Calculated properties

crystal	symmetry	functional	remark	result
Y2(CN2)3	C2/m, #12	rev-vdW-DF2	-	volumetric mass density 3.55 g/cm³
BaTb2NiO5	Immm, #71	r²SCAN	4f moments left out	maximum on-site magnetic moment 1.53 μB; μ_0M_s 0.00 T; energy of the lowest non-ferromagnetic order relative to the ferromagnetic state -87 meV per magnetic atom
β-Tl2TeO3	-	r2SCAN+rVV10	-	net spin moment 0.00 μB/atom
CaHSeI	C2/m, #12	r2SCAN+rVV10	-	shear modulus G 10.1 GPa; E-modulus 25.6 GPa